{"formula": "AlSb", "sg": "F-43m", "case": "+1.6% uniaxial strain along [110]", "xc": "PBE0", "computed band gap E_g [eV]": 2.3, "observed": "unstrained AlSb (zincblende, F-43m): band gap 1.62 eV"}
{"formula": "GeSiO4", "sg": "P21", "case": "+2% strain applied along the [100] axis", "xc": "GGA-PBE", "atomic volume [A^3/atom]": 16}